Calculated properties

| compound | symmetry | system | method | remark | result |
|---|---|---|---|---|---|
| hexagonal NiCoMo$_{2}$P$_{2}$ | P$\bar{6}$2m, no. 189 | under biaxial strain of +0.5% in the (0001) plane | PBE | - | lattice parameter a 5.837 Å; c 7.528 Å; density 8.332 g cm⁻³; mean NN distance 2.292 Å; shortest center-to-vertex distance in the P coordination polyhedron 2.201 Å; maximum first-shell P–neighbour separation r$_{max}$ 2.427 Å |
| trigonal Al$_{2}$AsBi | P3m1, no. 156 | - | r2SCAN | - | bulk modulus K 57 GPa |
| tetragonal TaBiBa$_{2}$O$_{6}$ | P4/mmm, no. 123 | cell parameters taken from Sr$_{2}$BiTaO$_{6}$ | TPSS | doubtful | N(E) within ~0.2 eV of E$_{F}$ 0.107 states/eV per atom |
| hexagonal ReBaH$_{9}$ | P6$_{3}$/mmc, no. 194 | cell parameters taken from SrReH$_{9}$ | PBE | - | theoretical smallest valence-to-conduction band gap at the same k-point 3.637 eV |